Computed values

compound & system & theory & remark & result \\
\hline
α-cristobalite SiO2(101) with 4.9 single silanols per nm² & band of the skeletal bend at Si bonded to three Cl and O (mixed with the antisymmetric Si-Cl stretch of Cl bonded to Si; bend of OH bonded to Hf; one mode per cell) at the reacting site after the step Hf-O-H* + SiCl4 → Hf-O-SiCl3* + HCl (earlier: HfCl4 binds at O-H and loses Cl as HCl, then H2O replaces the grafted group's Cl with OH, releasing HCl (three times)), 1.6 nm² cell & r²SCAN+rVV10 & not checked against measurements; the product may have lower forms & infrared band strength per cell for out-of-plane polarisation 140 km/mol \\
bare Si(001) slab with the (2×1) reconstruction & band of the Si-H stretch of SiH bonded to Ge and two Si (one mode per cell) at the reacting site after the step SiH3CH3(g) → SiH2CH3* + H* (at the two atoms of one dimer (bare Si and bare Ge)), 2.4 nm² cell & rev-vdW-DF2 & not checked against measurements; the product may have lower forms & infrared band strength per cell for out-of-plane polarisation 10 km/mol \\
(0001)-oriented β-Si3N4 with 6.0 NH2 and 6.0 NH surface species per nm² & band of the symmetric Si-C stretch of CH3 bonded to Si (mixed with the Si-N stretch of N bonded to two C and Si; one mode per cell) at the reacting site after the step N-H* + SiMe2(NMe2)2 → N-SiMe2(NMe2)* + HNMe2, 1.5 nm² cell & DFT (PBEsol) & not checked against measurements; the product may have lower forms; rough, from few k-points & per-cell infrared absorption intensity summed over x and y in the surface plane 52 km/mol \\
pristine Ru(0001) & band of the skeletal bend at N bonded to two C, Hf and Ru (the lower in wavenumber of 2 such; one mode per cell) at the reacting site after the step Hf(NMe2)4 → Hf(NMe2)3* + NMe2*, 1.0 nm² cell & rev-vdW-DF2 & not checked against measurements; the product may have lower forms & infrared band strength per cell for out-of-plane polarisation 0.3 km/mol \\
clean Si0.75Ge0.25(001)-2×1 & band of the Si-H stretch of SiH bonded to Ge and two Si (one mode per cell) at the reacting site after the step SiH2Cl2(g) → SiHCl2* + H* (at the two atoms of one dimer (bare Si and bare Si)), 2.4 nm² cell & rev-vdW-DF2 & not checked against measurements; the product may have lower forms & infrared band strength per cell for out-of-plane polarisation 9.6 km/mol \\
H-terminated 4H-SiC(0001) (one H per surface Si atom) & band of the Si-H stretch of SiH bonded to three C (12 modes per cell), 1.0 nm² cell & DFT (PBEsol) & not checked against measurements & infrared band strength per cell for out-of-plane polarisation 150 km/mol \\
hydroxylated α-Al2O3(0001), with 15.3 bridging OH per nm² & band of the bend of OH bonded to two Al (the 3rd highest in wavenumber of 4 such; 2 modes per cell) at the reacting site after the step O-H* + Hf(MeCp)2Me(OMe) → O-Hf(MeCp)2(OMe)* + CH4, 1.4 nm² cell & DFT (PBEsol) & not checked against measurements; the product may have lower forms; less sure, as it couples to atoms that were held & infrared band strength per cell for out-of-plane polarisation 53 km/mol \\
clean GaN(0001)-2×2 with Ga adatoms & band of the Ga-O stretch of OH bonded to Ga (one mode per cell) at the reacting site after the step H2O(g) → OH* + H* (at an adatom and the nearest rest atom (bare Ga and bare Ga)), 1.0 nm² cell & DFT (PBEsol) & not checked against measurements; the product may have lower forms; rough, from few k-points & per-cell infrared absorption intensity summed over x and y in the surface plane 0.1 km/mol \\
hydroxylated monoclinic HfO2(-111), with 2.3 terminal OH and 2.3 bridging OH per nm² & band of the antisymmetric C-H stretch of CH2 bonded to C and S (mixed with the antisymmetric C-H stretch of CH3 bonded to C; one mode per cell) at the reacting site after the step OH* + EtSH → SEt* + H2O, 1.3 nm² cell & rev-vdW-DF2 & not checked against measurements; the product may have lower forms & infrared band strength per cell for out-of-plane polarisation 2.3 km/mol \\
clean Si0.5Ge0.5(001)-2×1 & band of the Si-H stretch of SiH bonded to two Ge and Si (one mode per cell) at the reacting site after the step SiH2Cl2(g) → SiHCl2* + H* (at the two atoms of one dimer (bare Si and bare Si)), 2.5 nm² cell & r²SCAN+rVV10 & not checked against measurements; this method's intensities are noisy on Si and Ge, and weak ones by twofold or more; the product may have lower forms & infrared band strength per cell for out-of-plane polarisation 9.1 km/mol \\
bare AlN(10-10) & band of the symmetric C-H stretch of CH3 bonded to Si (2 modes per cell) at the reacting site after the step SiMe3(NMe2) → SiMe3* + NMe2*, 0.9 nm² cell & rev-vdW-DF2 & not checked against measurements; the product may have lower forms & infrared band strength per cell for out-of-plane polarisation 17 km/mol \\
fluorinated rutile SnO2(110), with 4.7 terminal F and 4.7 bridging F per nm² & band of the skeletal bend at Sn bonded to two F and four O (mixed with the symmetric Sn-F stretch of F bonded to two Sn; 2 modes per cell), 1.3 nm² cell & rev-vdW-DF2 & not checked against measurements & infrared band strength per cell for out-of-plane polarisation 51 km/mol \\
TiN(111), with a full layer of NH in the places of the next N & band of the bend of NH bonded to three Ti (mixed with the skeletal bend at NH bonded to three Ti; the 3rd highest in wavenumber of 3 such; 17 modes per cell), 0.9 nm² cell & rev-vdW-DF2 & not checked against measurements; an idealized termination & infrared band strength per cell for out-of-plane polarisation 0.1 km/mol \\